According to PBEsol, GaPdSc (space group No. 187) has a formation energy from the elements of -0.8 eV per atom.
According to PBEsol, AgAu2In2Pd3 (space group No. 21) has a formation energy from the elements of -0.3 eV per atom.
According to LDA, MgSSeZn (space group No. 25) has a formation energy from the elements of -1.1 eV per atom.
According to SevenNet-0+D3(BJ) (machine-learned potential), As2Ca4Cs3RbSb2 (space group No. 107) has a formation energy from the elements of -0.8 eV per atom.